First-principles data

ZnMn6O7 [R-3m] / r²SCAN+U / magnetic moment per atom: 0.00 Bohr magnetons per atom
Ag1 Ba1 Pb1 [P63/mmc] / r²SCAN / magnetic moment per atom: 0.21 Bohr magnetons per atom
Cl4 K1 Tl1 [I41/a] / r²SCAN+rVV10 / magnetic moment per atom: 0.00 Bohr magnetons per atom
Na3ScO2(N3)2 [C2/m] / r²SCAN / magnetic moment per atom: 0.00 Bohr magnetons per atom
Mg1 O3 Zr1 [R-3] / r²SCAN / magnetic moment per atom: 0.00 Bohr magnetons per atom
Fe4 Nb1 O8 [Cc] / r²SCAN+U (remark: the magnetic order is undecided) / magnetic moment per atom: 0.08 Bohr magnetons per atom
Ac1 O9 P3 [C2221] / r²SCAN0 / magnetic moment per atom: 0.00 Bohr magnetons per atom
Ca1 Ra1 Sn1 [Pnma] / GGA-PBE / magnetic moment per atom: 0.00 Bohr magnetons per atom